[PBE] Al₂AsP (space group P-4m2) (remark: doubtful: it includes the strain energy of another functional's geometry): mixing enthalpy with respect to F-43m AlAs and F-43m AlP = 7.458 meV atom⁻¹
[r2SCAN+D3(BJ)] Al₄As₃P (space group P-43m) (remark: doubtful: it includes the strain energy of another functional's geometry): mixing enthalpy with respect to F-43m AlAs and F-43m AlP = 4.856 meV atom⁻¹